First-principles data

wurtzite BeO, sulfur atom occupying an oxygen lattice site, neutral, defect concentration 1 × 10²⁰ cm⁻³ / PBEsol (partly with r2SCAN force constants) + T-matrix and Boltzmann transport (remark: the same calculation in r2SCAN missed its lab check) / mean defect-induced phonon scattering rate at 3 THz 0.45 ns⁻¹ / mean defect-induced phonon scattering rate at 4 THz 1.9 ns⁻¹ / mean defect-induced phonon scattering rate at 6 THz 22 ns⁻¹ / mean defect-induced phonon scattering rate at 8 THz 150 ns⁻¹ / mean defect-induced phonon scattering rate at 12 THz 76 ns⁻¹ / mean defect-induced phonon scattering rate at 16 THz 70 ns⁻¹
Si, complex of a substitutional antimony dopant and hydrogen in an interstitial position, lowest-energy configuration for each charge state / DD-r2SCAN / Ω_rel at q = 0 13.5 Å³ / slope of the defect formation energy versus biaxial strain in the (001) plane (tensile positive) for charge state 0 -106 meV/% / rate of change of the formation energy with uniaxial-stress tensile strain along [110], q = 0, lowest value over orientations -55 meV/% / highest slope of formation energy vs. tensile strain among defect orientations, uniaxial stress along [110], charge 0 -44 meV/%
amorphous HfO2 with 6.7 OH per nm², H2O adsorbed on a full inhibitor layer of butylamine (bound by BuNH2 + OH* → C4H10N* + H2O; 4.2 per nm²), 1.19 nm² cell, gas at 10 Pa / transition-state theory on rev-vdW-DF2//r2SCAN+rVV10 (remark: r2SCAN+rVV10 missed its lab check on layers' densities and losses; one patch of a glass that a learned potential made) / log10(equilibrium coverage) of the molecularly adsorbed species at 250 °C, as a fraction of sites and with reactions neglected -5.5
the reaction Rh(CH2CHCH2)* → Rh(CH2CHCH)* + H* on Rh(211) / rev-vdW-DF2 (remark: this method puts whole depositions too far uphill) / ΔE_rxn (species adsorbed separately) -0.03 eV